Simulation summary

DFT (r2SCAN) predicts that the point defect W_In in InP (neutral, 1 unpaired electron) has an off-centre shift of tungsten relative to the lattice site of 0.00 angstrom.